Simulation summary

Formula & Symmetry & Theory & Result \\
\hline
SrMn2P2F & I4/mmm & r2SCAN & maximum local magnetic moment 3.60 μB; saturation magnetisation μ_0M_s 0.00 T; Fermi-level spin polarization magnitude 0.0 %; energetic preference for ferromagnetism over the lowest-lying alternative ordering -431 meV per magnetic atom \\
CuAuTe2 & Pmm2, No. 25 & r2SCAN & magnetic moment 0.00 μB/atom \\